Computed values

## NH2NH on O-precovered Ru(0001) (11.8 O/nm²), supercell area of 1.02 nm²
rev-vdW-DF2 results
remark: this method missed its lab check on clean surfaces
formation energy with NH3(g) and H2(g) as reference states: 0.69 eV
change in adsorption energy relative to the clean surface (positive = weaker binding): 0.64 eV